rev-vdW-DF2 run on hydroxylated (101) face of α-cristobalite SiO2 with 4.9 OH nm⁻² present as single silanols, band of the Si-O stretch of OH bonded to Si (the lower in wavenumber of 2 such; 3 modes per cell) at the reacting site after the step Ge-O-H* + HfCl4 → Ge-O-HfCl3* + HCl (earlier: GeCl4 binds at O-H and loses Cl as HCl, then H2O replaces the grafted group's Cl with OH, releasing HCl (three times)), slab model with a cell area of 1.6 nm² (remark: the product may have lower forms) finished: mean bond distance of the stretching bonds = 1.639 angstrom